PBEsol gives β-Si₃N₄ ((0001) in-plane biaxial strain of +2.4%, no out-of-plane cell relaxation) a mean distance to the nearest neighbour of 1.761 Å, a shortest distance from N to its first shell of neighbours of 1.760 Å and a longest distance from N to its first shell of neighbours of 1.774 Å.

rev-vdW-DF2 gives Ge2SbAlTe5 in P3m1 (+2% biaxial strain in the (0001) plane, other dimensions held) a mean distance to the nearest neighbour of 2.942 Å, a shortest distance from Te to its first shell of neighbours of 2.814 Å and a longest distance from Te to its first shell of neighbours of 3.250 Å.

PBE predicts that a nanosheet of S6 Sn2 Zr1 (+0.5% in-plane biaxial strain) has a mean distance to the nearest neighbour of 2.586 Å, a height between the outermost atoms of 2.960 Å, a shortest distance from Zr to its first shell of neighbours of 2.579 Å and a longest distance from Zr to its first shell of neighbours of 2.633 Å.

r2SCAN gives S8 Sn2 W1 Zr1 in C2/m (+2.25% shear, axes [010] and [001]) a mean distance to the nearest neighbour of 2.482 Å, a shortest distance from Sn to its first shell of neighbours of 2.583 Å and a longest distance from Sn to its first shell of neighbours of 2.632 Å.

PBE predicts that ZrHf3O8 in Pm (on the lattice of ZrTi3O8) has a mean distance to the nearest neighbour of 1.970 Å and a mean distance from the Hf site to its 5 nearest neighbours of 2.017 Å.

PBEsol predicts that C5 Ta3 W2 in C2/m ((001) in-plane biaxial strain of -4.5%, no out-of-plane cell relaxation) has a mean distance to the nearest neighbour of 2.103 Å, a shortest distance from Ta to its first shell of neighbours of 2.104 Å and a longest distance from Ta to its first shell of neighbours of 2.198 Å.

PBE predicts that Co1 Mn1 P1 in Pnma ((001) in-plane biaxial strain of -2.25%, no out-of-plane cell relaxation) has a mean distance to the nearest neighbour of 2.238 Å, a shortest distance from P to its first shell of neighbours of 2.165 Å and a longest distance from P to its first shell of neighbours of 2.477 Å.

PBE gives Cd3 N1 in P6₃22 a mean distance to the nearest neighbour of 2.388 Å, a lattice constant a of 5.543 Å, a lattice constant c of 5.716 Å and a mean distance from the Cd site to its 2 nearest neighbours of 2.388 Å.

PBEsol predicts that ordered AuBr₀.₅I₀.₅ in R3m (remark: doubtful) has a mean distance to the nearest neighbour of 2.679 Å and a lattice constant a of 4.431 Å.

PBEsol predicts that Ge1 Hf3 O8 in P4̄m2 (lattice parameters set to Hf₃ZrO₈ values) has a mean distance to the nearest neighbour of 2.020 Å and a mean distance from the Ge site to its 4 nearest neighbours of 1.991 Å.

LDA gives a sheet of HfSe2 (+1.6% uniaxial strain in its plane, at right angles to a shortest lattice vector) a mean distance to the nearest neighbour of 2.636 Å, a height between the outermost atoms of 3.099 Å, a shortest distance from Se to its first shell of neighbours of 2.636 Å, a longest distance from Se to its first shell of neighbours of 2.649 Å and a transverse strain in the plane of -0.291 %.

PBEsol gives ordered Hf₀.₅Ti₁.₅N in Amm2 ((010) in-plane biaxial strain of +1%, no out-of-plane cell relaxation) a mean distance to the nearest neighbour of 2.104 Å, a shortest distance from N to its first shell of neighbours of 2.083 Å and a longest distance from N to its first shell of neighbours of 2.212 Å.